First-principles data

1. CdSn3O4 (Pmm2): optB88-vdW (remark: doubtful: it includes the strain energy of another functional's geometry) formation energy -1.36 eV/atom
2. CsLiCl2 (P4/nmm): PBEsol0 computed band gap 6.95 eV
3. GaAu2CaGe (I4mm), using the CaRh2GaGe cell parameters: SG4 density of states within about 0.2 eV of the Fermi level 0.406 states/eV per atom
4. AgZnZr (P4/nmm): MACE-MPA-0 (machine-learned potential) elastic constant C44 51.25 GPa, Poisson's ratio (Hill average) 0.342, longitudinal speed of sound in a polycrystal 3.999 km/s, transverse speed of sound in a polycrystal 1.958 km/s, elastic Debye temperature 247.0 K
5. VMoS2Se2 (P-6m2): PBEsol computed band gap 0.00 eV
6. Co2ZrP2 (I4/mmm): r2SCAN+rVV10 net magnetic moment 0.26 μB/atom
7. BaTiWO6 (P312): PBEsol lowest optical phonon at the zone centre (negative if imaginary) -101.1 cm⁻¹, mean electronic relative permittivity 4.545, long-wavelength refractive index (mean over directions) 2.132, birefringence (extraordinary less ordinary index) -0.356
8. RuVO4 (Cmmm): PBEsol+DMFT computed band gap 0.00 eV
9. PdHfBa2O6 (Fm-3m): r2SCAN (remark: doubtful) mean electron effective mass 0.43 m_e
10. SrAuSi (P-6m2): PET-OMat-S (machine-learned potential) (remark: without LO-TO splitting) highest zone-center phonon frequency 279 cm-1
11. K3BiF6 (R3): LDA volume 18.0 Å³/atom
12. Li2MgHgN2 (R3m): PBEsol computed band gap 0.00 eV